Task: estimate the HSE06 ΔSCF on r²SCAN geometries result for a Ga atom (with a share of the trapped electrons; neighbours O at 1.89, 1.89 and 1.91 Å; nearest metal Zn at 2.40 Å; 2.42 Å from the defect) at an O vacancy holding one H (charge -1; as H on metal; the missing O was bonded to 2 Ga and 2 Zn; nearest metals Zn at 2.0 Å, Ga at 2.0 Å, Zn at 2.0 Å, Ga at 2.4 Å and Zn at 3.3 Å) in am-InGaZnO4 (remark: not checked against measurements; a learned potential made the glass; metals trap two of the electrons, and in HSE06 such forms are almost never as stable as charge +1; without the cell's charged background, about 0.2 eV higher per unit of positive charge).
Answer: gallium 2p core-level binding energy minus its mean value in the film without defects -0.59 eV